Formula  Space group  Case  Method  Remark  Result
Sr2LaMn2O7  I4mm  neutral O vacancy (site 2 of 5), 48-atom cell  r2SCAN  -  electronic density of states near the Fermi level (within about 0.4 eV) 0.098 states/eV per atom; electron spin polarization in an energy window around E_F 99.84 %; net spin magnetization integrated over the cell 30 Bohr magnetons; largest atomic spin magnetic moment 3.449 Bohr magnetons
YbH2O2Cl  No. 11  Hf atom occupying an Yb lattice site (Hf_Yb), 12.5% Hf  PBEsol  -  electronic density of states near the Fermi level (within about 0.4 eV) 2.434 states/eV per atom
Sn3PtS5Te3  No. 8  -  HSE12  -  electronic density of states near the Fermi level (within about 0.4 eV) 0.074 states/eV per atom
TiTe  P4/nmm  neutral Ti vacancy, 32-atom cell  r2SCAN+D3(BJ)  -  electronic density of states near the Fermi level (within about 0.4 eV) 0.534 states/eV per atom
Y4IrIn  F-43m  Rh substituting for Ir, 1 in 4  PBEsol  -  electronic density of states near the Fermi level (within about 0.4 eV) 0.834 states/eV per atom
Cu3Au-type TiIr3  -  In atom occupying an Ir lattice site (In_Ir), 1 in 24  HSE06  -  electronic density of states near the Fermi level (within about 0.4 eV) 0.439 states/eV per atom
YZr3Al8  P3m1  neutral Al vacancy (site 2 of 4), 36-atom cell  r2SCAN+SOC  -  electronic density of states near the Fermi level (within about 0.4 eV) 0.533 states/eV per atom
MgTi2O4  No. 141  Fe atom occupying a Mg lattice site (Fe_Mg), 1 in 4  r2SCAN+rVV10  -  electronic density of states near the Fermi level (within about 0.4 eV) 0.419 states/eV per atom; electron spin polarization in an energy window around E_F -12.10 %; net spin magnetization integrated over the cell 3.122 Bohr magnetons; largest atomic spin magnetic moment 3.251 Bohr magnetons
Nb3In  No. 223  -  optB88-vdW  -  electronic density of states near the Fermi level (within about 0.4 eV) 1.334 states/eV per atom
PdAu14In  Amm2  neutral Pd-on-Au antisite (site 3 of 7), 32-atom cell  HSE12s  -  electronic density of states near the Fermi level (within about 0.4 eV) 0.221 states/eV per atom
Y2Sc2CSb2  No. 139  neutral Sb-on-Y antisite (Sb_Y), 35-atom cell  LDA  -  electronic density of states near the Fermi level (within about 0.4 eV) 0.684 states/eV per atom
PdAu3In3Sn3  No. 156  -  PBEsol  doubtful  electronic density of states near the Fermi level (within about 0.4 eV) 0.327 states/eV per atom
Y2CuAl3  P3m1  Zn substituting for Cu, 1 in 4  PBEsol  -  electronic density of states near the Fermi level (within about 0.4 eV) 0.462 states/eV per atom
Fe5CoGe6  No. 10  Sn atom occupying a Ge lattice site (Sn_Ge) (next to 2 Co and 4 Fe), 1 in 12  HISS  -  electronic density of states near the Fermi level (within about 0.4 eV) 0.277 states/eV per atom; electron spin polarization in an energy window around E_F 3.42 %; net spin magnetization integrated over the cell 31.2 Bohr magnetons; largest atomic spin magnetic moment 3.054 Bohr magnetons
Mg8AuAl2  Immm  -  HSE06  -  electronic density of states near the Fermi level (within about 0.4 eV) 0.290 states/eV per atom
NiZn2O4  No. 74  -  r2SCAN  -  electronic density of states near the Fermi level (within about 0.4 eV) 0.314 states/eV per atom